DFT results

Calculations on the gas-phase dissociative electron attachment e⁻ + HfCp2Me2 → HfCp2Me + CH3⁻ with r2SCAN-D4//ωB97X-D3(BJ) (remark: not checked against measurements) yield a thermochemical threshold Eth(0 K) of 2.81 eV.
With r2SCAN+rVV10, we obtain for the band of the O-H stretch of OH bonded to two Hf (the lower in wavenumber of 2 such; one mode per cell) at the reacting site after the step O-HfCl3* + H2O → O-HfCl2(OH)* + HCl (earlier: HfCl4 binds at O-H and loses Cl as HCl) on hydroxylated (-111) surface of monoclinic HfO2 with 2.3 terminal OH/nm² and 2.3 bridging OH/nm² (in-plane cell area of 1.3 nm²) (remark: not checked against measurements; the product may have lower forms) an IR intensity per cell from the dynamic dipole normal to the surface of 0.9 km/mol.
With r2SCAN+rVV10//rev-vdW-DF2, we obtain for gaseous In2(C6H12NO)2(Me)4 in the saturated vapor over solid In2(C6H12NO)2(Me)4 (C6H12NO has SMILES CC([O-])=NC(C)(C)C) (molecular crystal, space group P-1, hypothetical packing copied from the Al analogue) (remark: the same calculation in rev-vdW-DF2 missed its lab check on differences between like compounds; melting and decomposition are ignored) a mole fraction in the saturated vapor at a total pressure of 1 Torr of 0.50.
Calculations on the reaction [C4H10O2Si]H* + MoO2Cl2 → [C4H10O2Si]MoO2Cl* + HCl at a full inhibitor layer of butyltrihydroxysilane (bound by Si(nBu)(OH)3 + H* → SiC4H11O2* + H2O; 2.8 per nm²) on amorphous SiO2 with 4.1 OH per nm² (1.45 nm² cell, gas at 10 Pa) with transition-state theory on r2SCAN+rVV10 (remark: not checked against measurements; one patch of a glass that a learned potential made; the slab has a lower form; with estimated vibrations) yield an activation energy for reaction out of the adsorbed state from the Arrhenius equation at 400 °C of 0.75 eV, a log10(A / s⁻¹) for the reaction from the adsorbed state at 400 °C of 13.2, a log k (base 10, k in s⁻¹) for the surface reaction from the adsorbed state at 400 °C of 7.6, a log10(k_−1/s⁻¹) for the reverse step at 400 °C of 11.6 and a log10 of the reactive uptake coefficient at 400 °C of -2.7.
Calculations on the band of the bend of GeH bonded to three Ge (6 modes per cell) at the reacting site after the step Si2H6(g) → Si2H5* + H* (at two bonded surface atoms (bare Ge and bare Ge)) on otherwise H-covered Ge(110) (1.4 nm² cell) with r2SCAN+rVV10 (remark: the product may have lower forms) yield an ω_harm (intensity-weighted mean) of 574 cm^-1 and a harmonic wavenumber ν̃ of the deuterated analogue (D instead of H) of 410 cm^-1.
Calculations on reconstructed bare β-Si3N4(0001) after substitution of F for N (5.3 N sites per nm², 3 F per site) (surface area of 1.50 nm² per cell) with r2SCAN+rVV10 (remark: a rebuilt layer, which a real surface needn't reach) yield a mean Bader charge before modification of surface Si bonded to 1 F of the added atoms of 3.15 e, a mean net atomic charge (Bader) after modification, surface Si with 1 added F neighbors of 3.26 e, an initial mean bond distance to back-bonded N neighbours, intact bonds, for surface Si that takes up 1 added F of 1.747 Å and a final mean length of surviving Si–N back bonds at surface Si coordinated by 1 added F of 1.715 Å.
Calculations on interstitial F in TiAl [P4/mmm] (under 1 bar of F2, if no compound forms) with r²SCAN (remark: not checked against measurements; run without spin, though r2SCAN would give the crystal moments; beyond the dilute limit, so only a formal value) yield a base-10 logarithm of the solid solubility of fluorine at 100 °C in atoms per matrix atom of 23.2, a base-10 logarithm of the solid solubility of fluorine at 400 °C in atoms per matrix atom of 10.9 and a base-10 logarithm of the solid solubility of fluorine at 800 °C in atoms per matrix atom of 5.3.
With harmonic transition-state theory on optB88-vdW//rev-vdW-DF2, we obtain for Al(CH3CH(CH2)CH3)I* decomposition to AlI* and CH3CH(CH2)CH3* on the Al termination of Al3Ti(110) (remark: the same calculation in rev-vdW-DF2 missed its lab check on barriers) a log10(k1/s⁻¹), forward step, T = 200 °C of 7.1, a log10(k1/s⁻¹), forward step, T = 300 °C of 8.0, a log10(k1/s⁻¹), forward step, T = 400 °C of 8.6 and a log10 kb (s⁻¹ per site, unit coverages) at 300 °C of 12.1.
With PBE0-D3(BJ)//ωB97X-D3(BJ), we obtain for F⁻ formation from gaseous WF2Cl4 by electron-induced ion-pair dissociation, leaving WFCl4⁺ (remark: not checked against measurements) a thermochemical threshold Eth(0 K) of 9.25 eV.
Calculations on the first intermediate in the aqueous cleavage of the Ge-S bond of Ge(OH)3-SGeH3 (a cluster model of sulfur-passivated germanium) by HF with H3O⁺ (3 further explicit waters, etchant at 1 mol/L, its parts already together, associative path; at this point: adduct) with B3LYP-D4/C-PCM yield a d(Ge–S) for the bond to the leaving group of 2.224 Å, a new-bond length d(Ge–F) of 1.999 Å and a new bond–leaving group bond angle of 85 degrees.
Calculations on an O atom (bonded to 2 In and 2 Zn; 3.94 Å from the defect) at interstitial H (charge +1; as a hydroxyl; nearest metals Ga at 2.3 Å, In at 2.5 Å, In at 2.8 Å, In at 3.1 Å and Zn at 3.2 Å) in amorphous phase of InGaZnO4 (3 K/ps quench) with r²SCAN (remark: such values missed their lab check; a learned potential made the glass) yield a ¹⁷O C_Q of 1.92 MHz and an EFG asymmetry parameter η of 0.70.
With LAK on r2SCAN geometries, we obtain for an H atom (neighbours In at 1.87 Å (which has 4 O), In at 1.89 Å (4 O); nearest O at 2.31 and 2.34 Å) at an O vacancy holding one H (charge -1; as H on metal; the missing O was bonded to 3 In and 1 Ga; nearest metals Ga at 1.6 Å, In at 1.7 Å, In at 2.3 Å, In at 2.5 Å and Ga at 3.7 Å) in amorphous multicomponent oxide with In, Ga and Zn cations in a mole ratio of 3:2:1 (remark: such values missed their lab check, which had only other elements; a learned potential made the glass; it may ionize in a larger cell; metals trap two of the electrons, and in HSE06 such forms are almost never as stable as charge +1) a ²H quadrupolar coupling constant (C_Q) of 0.068 MHz and an EFG asymmetry parameter η of 0.09.
With HSE06 on r2SCAN geometries, we obtain for an H atom (neighbours Zn at 1.73 Å (which has 4 O); nearest O at 2.36 and 2.38 Å) with the most spin in its sphere at interstitial H (charge 0; as H on metal; nearest metals Zn at 1.7 Å, In at 2.5 Å, Ga at 2.6 Å, In at 2.7 Å and In at 2.7 Å) in amorphous In-Ga-Zn oxide (In:Ga:Zn = 2:1:1) (remark: a learned potential made the glass; this form is never the stable one in HSE06) a ¹H Fermi contact hyperfine coupling of 920 MHz, a principal ¹H hyperfine coupling constant of least magnitude of 919 MHz, a ¹H HFCC (intermediate-magnitude principal component) of 920 MHz and a ¹H hyperfine interaction along the principal axis of strongest coupling of 922 MHz.
Calculations on the CHCHCCO* fragmentation step giving C2H2* + CCO* on an Cu(111) slab with rev-vdW-DF2 (remark: this method missed its lab check) yield an energy barrier for the surface reaction from the adsorbed initial state of 1.23 eV.
With ωB97M-V//ωB97X-D3(BJ), we obtain for gaseous SiPhF3 (name: trifluoro(phenyl)silane) (remark: not checked against measurements; the ion is at best metastable; a dipole-bound anion wouldn't show in this basis) an AEA of -0.04 eV.
With TASK, we obtain for an O vacancy with added N near the interface of amorphous SiO2 on amorphous InGaZnO4 (3.3 Å into the amorphous InGaZnO4 from interface 1) (remark: one site in one model; a metastable level in HSE06; the glass itself may hold the carrier; the same calculation in HSE06 missed its lab check) a thermodynamic transition level ε(0/-1) relative to the valence band maximum of amorphous InGaZnO4 of 0.94 eV.
Calculations on a single Ru-for-Co substitution 3.0 Å under the mixed Co–Si termination of CoSi(100) with RPBE on rescaled rev-vdW-DF2 geometries (remark: the same calculation in rev-vdW-DF2 missed its lab check on pure metals; the clean slab may be magnetic) yield a ΔE for host + Ru(s) → host with Ru replacing one Co + Co(s, ferromagnetic) of 0.14 eV.
With ωB97M-V//ωB97X-D3(BJ), we obtain for the gas-phase dissociation SiCl3(OSiMe3)⁺ → SiCl3⁺ + OSiMe3 (remark: not checked against measurements) an E_diss at 0 K of 4.07 eV.
With HSE06 on r2SCAN+rVV10 geometries, we obtain for layered hexagonal (held flat) AlN with Sc on 25% of the cation sites (clamped to the wurtzite phase's (0001) plane at -3% biaxial strain, one quasi-random Al36Sc12N48 cell) (remark: this method missed its lab check) a calculated band gap (counting any defect levels) of 2.95 eV.
With PBEsol (partly with r2SCAN force constants) + T-matrix and Boltzmann transport, we obtain for Be on B's site in zinc-blende BP [F-43m] (charge -1, no free-carrier scattering, 1e20 defects/cm³) (remark: the same calculation in r2SCAN missed its lab check on dopants that give free carriers) a lattice thermal conductivity κL at 300 K in the mass-only approximation for defect scattering of 494 W/m·K and a lattice thermal conductivity at 300 K with defect scattering from force-constant changes only of 340 W/m·K.
Calculations on the reaction Hf(NMe2)4 → Hf(NMe2)3* + NMe2* (Hf(NMe2)4 = tetrakis(dimethylamido)hafnium) at a full inhibitor layer of methanethiol (bound by MeSH → CH3S* + ½ H2; 6.3 per nm²) on clean Ru(0001) (A = 1.57 nm² per cell) with r2SCAN+rVV10 (remark: an unconfirmed saddle; the inhibitors move aside, over an unknown barrier) yield a reacting Hf–N bond distance at the saddle point of 2.55 Å and a reacting N–Ru bond distance at the saddle point of 2.30 Å.
Calculations on orthorhombic Lu3Ge4 [Cmcm] (r2SCAN-optimized geometry with lattice parameters a < b < c) with HSE06 + Boltzmann transport with a constant relaxation time (remark: the same calculation in r2SCAN missed its lab check on Hall coefficients for a constant mean free path) yield a low-field ordinary Hall constant at 295 K for a field applied along the a direction (positive if hole-like) of 5.57 ×10⁻¹⁰ m³/C, a weak-field ordinary Hall coefficient at 295 K with the magnetic field along the b axis of 10.4 ×10⁻¹⁰ m³/C, a normal Hall coefficient at 295 K in a weak magnetic field parallel to c (negative for n-type conduction) of 8.44 ×10⁻¹⁰ m³/C and an orientation-averaged normal Hall coefficient at 295 K (low field, negative for n-type conduction) of 8.13 ×10⁻¹⁰ m³/C.
Calculations on a vacancy of O in beta-Ga2O3 [C2/m] (in its lowest form at each charge) with HSE06 (remark: not checked against measurements) yield an algebraically smallest eigenvalue of Pij, the elastic dipole tensor, in the 0 charge state (positive if the crystal expands) of -9.9 eV, a second-largest principal component of the elastic dipole tensor for charge state 0 (positive if the defect expands the lattice) of -1.3 eV and a maximum eigenvalue of the elastic dipole tensor Pij for q = 0 (positive = expansive) of 1.1 eV.
Calculations on the gas-phase reaction SiCl(CH3)3 + SiH(OSiH3)3 → SiH(CH3)3 + SiCl(OSiH3)3 (second reactant: a molecular model of a hydride; surface modeled: silica) with ωB97X-D3(BJ) yield a length of the first reactant's silicon–chlorine bond undergoing reaction of 2.08 Å, a Mayer bond order of the first reactant's reacting silicon–chlorine bond of 1.09, a Hirshfeld stockholder charge of the first reactant's silicon atom of 0.39 e, a reacting Si-H bond distance in reactant 2 of 1.47 Å, a MBO(Si–H) for the reacting bond in the second reactant of 0.97 and a Si Hirshfeld charge (reaction site, second reactant) of 0.56 e.